{"compound": "SiCl₂I on the Si/Ti-terminated C54 TiSi₂(131) surface (a < b < c setting)", "method": "optB88-vdW//rev-vdW-DF2", "remark": "the same calculation in rev-vdW-DF2 missed its lab check", "E_form using HCl, SiH₄, HI and H₂ gases as references [eV]": -4.80}